[r2SCAN+rVV10//rev-vdW-DF2] reaction Al(CH3)2(Cp)* → Al(CH3)(Cp)* + CH3* on Al-terminated Ni2Al3(10-11) (remark: this method puts whole depositions too far uphill; an adsorbate's ring lies on the surface, and has nearly left its metal): reaction energy (each species adsorbed separately) = -0.22 eV
[r2SCAN+rVV10//rev-vdW-DF2] SiH2OCH(CH3)2* → SiHOCH(CH3)2* + H* on Si/Ti-terminated Ti5Si3(0001) (remark: not checked against measurements; run without spin, with rev-vdW-DF2's change with spin added; the program warned about an electronic state): reaction energy (each species adsorbed separately) = -0.77 eV
[rev-vdW-DF2] reaction Zr(N(CH3)2)3(Cp)* → Zr(N(CH3)2)2(Cp)* + N(CH3)2* on Si-terminated ZrSi2(021) (axes c < a < b) (remark: this method puts whole depositions too far uphill): reaction energy (each species adsorbed separately) = -2.08 eV
[r2SCAN+rVV10] otherwise unpassivated Si(001)-(2×1), reaction SiHCl2* → SiHCl* + Cl* (decomposition of an adsorbed fragment; the group's Cl moves to a surface Si atom that is bonded to its site, and its Si atom bonds to a surface Si atom that is bonded to its site) at neighbouring atoms of two dimers in one row (Si-SiHCl2 and Si-H), 2.36 nm² cell (remark: not checked against measurements; the reference surface isn't in its lowest form; the reference surface relaxed to a lower form): reaction energy = 0.07 eV, reaction energy (to the product, at the best site found) = -0.81 eV
[optB88-vdW//rev-vdW-DF2] HCOOH* dissociation to COOH* and H* on the Ru(0001) surface at a Cp precoverage of 1.3 nm⁻², 1.59 nm² cell (remark: not checked against measurements): reaction energy (each species adsorbed separately) = -0.76 eV
[RPBE//rev-vdW-DF2] CH3C(CH2)OH* dissociating to CH3C(CH)OH* + H* on Al/Cu-terminated η2-CuAl(001) (b < c < a) (remark: not checked against measurements): reaction energy (each species adsorbed separately) = 0.47 eV
[HSE06-D3(BJ)//r2SCAN+rVV10 with a ωB97M-V cluster correction] (101) face of α-cristobalite (SiO2) bearing 4.9 single silanols (≡Si–OH) per square nanometre, reaction Mg-O-H* + Zr(NMe2)4 → Mg-O-Zr(NMe2)3* + HNMe2 (next cycle's ligand exchange; following O-H* + MgCp2 → O-Mg(C5H5)* + CpH and then O-Mg(C5H5)* + H2O → O-Mg(OH)* + CpH; the grafted Mg is bonded to two O and one OH of the surface), 1.63 nm² cell (remark: not checked against measurements; the starting surface has a lower form): reaction energy (from the separated reactants to the separated products) = -1.60 eV, reaction energy (from the separated reactants to the adsorbed products, before desorption) = -2.90 eV, desorption energy of the gaseous product = 1.30 eV
[rev-vdW-DF2//r2SCAN+rVV10] a-Si3N4 with 4.3 NH2/nm² and 4.3 NH/nm², etch step (*N)2(*NH)SiF + HF(g) + NH3(g) → (*N)(*NH)SiF2 + *NH + NH3(g) (HF breaking the Si-N back bond (to *N), with NH3 as the proton's relay), at the Si that starts bonded to F at 1.61, N at 1.70, N at 1.78 and N at 1.82 Å, whose 1.78 Å bond breaks, 1.16 nm² cell (remark: not checked against measurements; its edge-sharing tetrahedra may be unusually reactive; one patch of a glass that a learned potential made; one site of one small amorphous model; other bonds change too; the surface is metastable, as it has a lower form): reaction energy (from the separated reactants to the separated products) = -1.10 eV, reaction energy (from the separated reactants to the adsorbed products, before desorption) = -1.32 eV
[rev-vdW-DF2] ZrHCl3* dissociation to ZrCl3* + H* on the (110) face of Al-terminated D0₂₃ (ZrAl3-type) ZrAl3 (remark: this method puts whole depositions too far uphill): reaction energy (each species adsorbed separately) = 0.53 eV
[RPBE//rev-vdW-DF2] conversion of surface-bound BH3 to surface-bound BH2 and one H adatom on Ir(111) with acac preadsorbed at an areal density of 1.9 nm⁻², 1.61 nm² cell, acac: acetylacetonate (remark: not checked against measurements): reaction energy (each species adsorbed separately) = -0.05 eV
[RPBE//rev-vdW-DF2] SiF3I* → SiF3* + I* on Co/Si-terminated CoSi2(110) (remark: not checked against measurements): reaction energy (each species adsorbed separately) = -0.89 eV
[rev-vdW-DF2 on r2SCAN+rVV10 geometries] a-Si2N2O, reaction Si-O + H2S → Si-SH + H-O of one molecule with one Si-O bond, at one 1.63 Å bond picked for a low transition state and for a low product, with the attacked Si bonded to 3 O and 1 N, and the leaving O to 2 Si at an angle of 120° to the bond (remark: the same calculation in r2SCAN+rVV10 missed its lab check on reaction energies; a learned potential made the glass; the attacked bond doesn't fully break): reaction energy (from the free gas and the empty glass, negative if favourable) = 0.01 eV
[HSE06-D3(BJ)//r2SCAN+rVV10] Si0.5Ge0.5(100)-(2×1), with one Cl on each dimer atom, etch step (*Si)2SiCl2 → the surface without it + SiCl2(g) (SiCl2 leaving; once the site has reacted with 1 HCl), at the Si that starts bonded to Cl at 2.06, Cl at 2.07, Si at 2.36 and Si at 2.38 Å, whose 2.36 Å bond breaks, whose 2.38 Å bond breaks, 1.22 nm² cell (remark: r2SCAN+rVV10 missed its lab check on desorption; includes the strain of a crowded layer; one random arrangement of the alloy; other bonds change too): reaction energy (to the separated products) = 3.24 eV, desorption energy of the gaseous product = 0.92 eV
[RPBE//rev-vdW-DF2] breakdown of Rh(CO)2 already adsorbed on rhodium (100) into Rh(CO)* and CO* (remark: this method puts whole depositions too far uphill): reaction energy (each species adsorbed separately) = 0.23 eV
[r2SCAN+rVV10//rev-vdW-DF2] the reaction CH3OH* → CH2OH* + H* on Mo(321) precovered with 3.6 N(CH3)2 per nm², 1.11 nm² cell (remark: not checked against measurements): reaction energy (each species adsorbed separately) = -0.38 eV
[r2SCAN on r2SCAN+rVV10 geometries] FSG (SiOF) with 7 at.% F (modeled as Si36F8O68), reaction Si-O + HBr → Si-Br + H-O of one molecule with one Si-O bond, at one 1.62 Å bond picked for a low transition state, with the attacked Si bonded to 1 F and 3 O, and the leaving O to 2 Si at an angle of 122° to the bond (remark: the same calculation in r2SCAN+rVV10 missed its lab check on reaction energies; the glass is a bond-switching model; the attacked bond doesn't fully break): reaction energy (from the free gas and the empty glass, negative if favourable) = 0.84 eV
[rev-vdW-DF2] CH3C(CH)C(CH2)CH3* → CH3C(CH)C(CH)CH3* + H* on Al/Ru-terminated RuAl(110) (remark: not checked against measurements): reaction energy (each species adsorbed separately) = -0.23 eV
[optB88-vdW//rev-vdW-DF2] the reaction Ti(CH3)Cp2* → TiCp2* + CH3* on Si-terminated TiSi(210) (axes b < c < a) (remark: this method puts whole depositions too far uphill; the surface itself rearranges): reaction energy (each species adsorbed separately) = 0.12 eV
[optB88-vdW//rev-vdW-DF2] the reaction SiH3CH3* → CH3* + SiH3* on Si-terminated Mo3Si(110) precovered with 17.7 F per nm², 1.35 nm² cell (remark: not checked against measurements; the surface itself rearranges; the layer rearranges into a higher form than its reference, and a lower one may exist): reaction energy (each species adsorbed separately) = 2.67 eV
[RPBE//rev-vdW-DF2] reaction NiCpN* → NiN* + (Cp)* on Al-terminated NiAl(100) (remark: this method puts whole depositions too far uphill): reaction energy (each species adsorbed separately) = -0.44 eV
[RPBE//r2SCAN+rVV10] β-ZrF4 (100) surface, ligand transfer F* + TiCl4 → Cl* + TiFCl3, which hands Cl to a top Zr atom (originally bonded to 6 F; already with 2 Cl in place of as many F), 1.54 nm² cell (remark: not checked against measurements; other bonds change too): reaction energy (from the separated reactants to the separated products) = 0.23 eV, reaction energy (from the separated reactants to the adsorbed products, before desorption) = 0.53 eV, desorption energy of the gaseous product = -0.31 eV
[r2SCAN+rVV10] bare IrO2(110), etch step *Ir + *OH + HF(g) → *Ir-F + H2O(g) (HF turning OH into H2O; once the site has reacted with 1 HF), 1.20 nm² cell (remark: not checked against measurements; a structure isn't fully relaxed; other bonds change too): reaction energy (from the separated reactants to the separated products) = 1.49 eV
[r2SCAN+rVV10//rev-vdW-DF2] elementary step CH3N(C)CH2CH(CH3)O* + O* → CH3N(C)CH2C(CH3)O* + OH* on Ni(111) (remark: not checked against measurements): reaction energy (each species adsorbed separately) = 0.49 eV
[RPBE//r2SCAN+rVV10] fluorinated m-ZrO2(-111) with 18.0 F/nm², ligand transfer F* + SiCl(CH3)3 → Cl* + SiF(CH3)3, which hands Cl to a top Zr atom (originally bonded to 5 F and 3 O), 1.33 nm² cell (remark: not checked against measurements; other bonds change too; the product has a lower form; the starting site has a lower form; the surface is metastable, as it has a lower form): reaction energy (from the separated reactants to the separated products) = 1.15 eV, desorption energy of the gaseous product = 0.22 eV
[rev-vdW-DF2] step cyclo[CH(SiCl2)CHCHCHCH]* → (C5H5)* + SiCl2* on Mo/Si-terminated tetragonal MoSi2(110) (remark: not checked against measurements): reaction energy (each species adsorbed separately) = 0.55 eV
[r2SCAN+rVV10] W(110) with 0.9×10¹⁴ F/cm² on its terrace, etch step *WF5 + *F → WF6(g) (the W is an adatom, and takes F from the terrace), 1.13 nm² cell (remark: not checked against measurements; the initial surface has a lower form): reaction energy (to the separated products) = 3.69 eV, reaction energy (to the adsorbed products, before desorption) = 1.60 eV
[r2SCAN+rVV10//rev-vdW-DF2] reaction (Cp)* → cyclo[CCHCHCHCH]* + H* on Si-terminated HfSi(210) (axes b < c < a) (remark: not checked against measurements): reaction energy (each species adsorbed separately) = -0.01 eV
[RPBE//rev-vdW-DF2] the reaction CH2CCHCCH* → CH2CCHC* + CH* on Sc/Si-terminated ScSi(010) (axes c < a < b) (remark: not checked against measurements): reaction energy (each species adsorbed separately) = 0.33 eV
[optB88-vdW//rev-vdW-DF2] elementary step Si2H6(ads) + Cl(ads) → SiH3SiH2(ads) + HCl(ads) on NiSi(111) (Ni/Si termination) precovered with 6.9 Cl atoms/nm², 1.16 nm² cell (remark: not checked against measurements; the layer rearranges into a higher form than its reference, and a lower one may exist): reaction energy (each species adsorbed separately) = 0.22 eV
[rev-vdW-DF2//r2SCAN+rVV10] bare tetragonal SrTiO3(001), TiO2-ended, etch step SOCl2(g) → 2 Cl (each on 1 Ti) + SO (on 2 O and 1 Ti) (SOCl2 breaking its S-Cl bond), 1.21 nm² cell (remark: not checked against measurements): reaction energy (from the separated reactants to the product) = -3.14 eV
[r2SCAN+rVV10] Ge(111):H with one H per top Ge, etch step (*Ge)GeI3 + I(g) → *Ge• + GeI4(g) (I• breaking the last Ge-Ge back bond), 1.25 nm² cell (remark: not checked against measurements; its electronic state is in doubt; other bonds change too; without the halogen atom's spin-orbit coupling): reaction energy (from the separated reactants to the separated products) = 0.01 eV, reaction energy (from the separated reactants to the adsorbed products, before desorption) = -0.42 eV
[rev-vdW-DF2 on r2SCAN+rVV10 geometries] Si28B6P4O75 glass (a borophosphosilicate with Si, B and P in the atomic proportions 14:3:2), reaction Si-O + HCl → Si-Cl + H-O of one molecule with one Si-O bond, at one 1.61 Å bond picked for a low transition state, with the attacked Si bonded to 4 O, and the leaving O to 2 Si at an angle of 140° to the bond (remark: the same calculation in r2SCAN+rVV10 missed its lab check on reaction energies; the glass is a bond-switching model; the attacked bond doesn't fully break): reaction energy (from the free gas and the empty glass, negative if favourable) = 0.59 eV